Calculations on an unsupported Ø 1.6 nm nanowire with [2-1-10] axial orientation, made of Al3Ir intermetallic (P63/mmc) (56-atom Al42Ir14 repeat unit, axial transport at 300 K) with PBEsol + non-self-consistent spin-orbit coupling on rescaled r²SCAN geometries (remark: not checked against measurements; partly reconstructed from the ideal cut; a slightly lower magnetic state may exist) yield a ballistic conductance (Fermi level shifted by -0.2 eV) of 8.57 G₀, a ballistic conductance (Fermi level shifted by -0.1 eV) of 7.30 G₀, a ballistic conductance (Fermi level shifted by +0.1 eV) of 7.69 G₀ and a ballistic conductance (Fermi level shifted by +0.2 eV) of 8.88 G₀.

With r²SCAN+rVV10, we obtain for SiHMe3 adsorbed on amorphous HfO2 with 6.7 F per nm² (coverage 0.84 per nm², intact) (remark: one small patch, and a learned potential made the glass; the surface is metastable, as it has a lower form) a shortest bond from adsorbate H to surface Hf of 2.18 Å, a largest change in Si-H bond length on adsorption of 0.019 Å and a largest change in Si-C bond length on adsorption of -0.011 Å.

With TASK on r²SCAN geometries, we obtain for bulk InP (F-43m) in which Sb substitutes for 6.25% of the P (N_Sb = 1.2×10²¹ cm⁻³) (regular array of uncharged dopant atoms, r2SCAN+rVV10-optimized cell of the undoped host, spin-orbit effects omitted) (remark: the same calculation in HSE06 missed its lab check) a calculated change in the band gap on doping (between the host-like band edges) of -0.080 eV.

Calculations on the bond-breaking step that turns adsorbed Hf(NH3)Br3 into adsorbed Hf(NH3)Br2 plus bromine adatom on Hf/N-terminated HfN(100) with rev-vdW-DF2 (remark: this method puts whole depositions too far uphill) yield a reaction energy (each species adsorbed separately) of 0.07 eV.